DFT results

MACE-MPA-0 (machine-learned potential) run on CuZn2Ge (space group P6_3/mmc, hexagonal) finished: bulk modulus = 84 GPa